TiAl2 (space group I41/amd), -0.75% biaxial strain in the (001) plane; DFT (PBEsol); DOS within ~0.4 eV of EF: 0.456 states/eV per atom; E(ε) − E(0): 1.506 meV/atom; mean biaxial stress (tension positive): -1.894 GPa
Mg3HfCo8 (space group P3m1); DFT (PBEsol); DOS within ~0.4 eV of EF: 1.143 states/eV per atom; DOS spin polarization near EF: -42.84 %; highest spin magnetic moment among all atomic sites: 1.296 μ_B